Simulation summary

Ga2O3 (amorphous), O atom (neighbours Ga at 1.85 Å (which has 4 O), Ga at 1.94 Å (4 O), Ga at 1.98 Å (5 O); 3.49 Å from the defect) at an O vacancy (charge +1; the missing O was bonded to 3 Ga; nearest metals Ga at 1.9 Å, Ga at 2.3 Å, Ga at 2.9 Å, Ga at 3.2 Å and Ga at 3.5 Å); DFT-r2SCAN (remark: a learned potential made the glass; this form is never the stable one in HSE06); integrated s spin density within the atom's PAW sphere 0.005 electrons; p-orbital spin population in the atom's PAW sphere 0.045 electrons
a-InGaZnO4 (cooling rate 3 K/ps), O atom (neighbours Ga at 1.90 Å (which has 3 O), Zn at 1.95 Å (4 O), Zn at 2.00 Å (4 O), Zn at 2.05 Å (4 O); 2.84 Å from the defect) at an O vacancy (charge +1; the missing O was bonded to 1 Ga and 3 Zn; nearest metals Ga at 1.9 Å, Zn at 2.1 Å, Zn at 2.8 Å, Zn at 3.1 Å and Ga at 3.3 Å); DFT-r2SCAN (remark: a learned potential made the glass; it may ionize in a larger cell; this form is never the stable one in HSE06); integrated s spin density within the atom's PAW sphere 0.007 electrons; p-orbital spin population in the atom's PAW sphere 0.058 electrons